* ordered Si1.5Ge0.5C (space group Pm): r2SCAN+rVV10 average DOS within approximately ±0.4 eV of the Fermi level 0.113 states/eV per atom